Calculated properties

Calculations on S4Se4Sn3Ta [P3m1, trigonal] with r²SCAN+D3(BJ) yield a density of states within about 0.4 eV of the Fermi energy of 0.241 states/eV per atom. Calculations on cubic AlCs2F6Na (+1% (001) biaxial strain) with HSE06 (remark: without LO-TO splitting) yield an ω_max(Γ) of 522 1/cm. With r²SCAN+D3(BJ), we obtain for NbO4Tl [P2/c, monoclinic] (remark: doubtful) a reciprocal of the direction-averaged inverse hole effective mass of 1.384 mₑ. With HISS+SOC, we obtain for Lu4S4TeSe [C2/m] (remark: doubtful) a reciprocal of the direction-averaged inverse hole effective mass of 0.708 mₑ. Calculations on CaMgSb [I4/mmm, tetragonal] with PET-OMat-S (machine-learned potential) yield a shear modulus (VRH average) of 28.59 GPa, a Hill-averaged Young's modulus of 69.90 GPa, a second-order elastic constant C11 of 77.47 GPa, a second-order elastic constant C12 of 35.59 GPa, a second-order elastic constant C13 of 16.06 GPa and a second-order elastic constant C33 of 87.97 GPa. With vdW-DF, we obtain for BiCs2Mg2Sb [P4mm, tetragonal] an E_form of -0.69 eV per atom. Calculations on As4O2S2SeTe [Cm, monoclinic] with rVV10 (remark: without LO-TO splitting) yield an ω_max(Γ) of 594 1/cm. Calculations on ordered La3AsSb0.5P0.5Bi [C2/m, monoclinic] with HSE06 yield an E_form of -1.56 eV per atom. Calculations on CuPSb2Ti2 [Cm, monoclinic] with r²SCAN+SOC yield an average volume per atom of 18.2 Å3/atom. Calculations on Y2NiZn [Amm2] with MS-B86bl yield an E_form of -0.36 eV per atom. With r2SCAN, we obtain for CN3Zr4 [R-3m, rhombohedral] (under 3 GPa pressure) (remark: without LO-TO splitting) an ω_max(Γ) of 603 1/cm. With r2SCAN, we obtain for La3OSn [Pm-3m, cubic] a B0 of 75 GPa.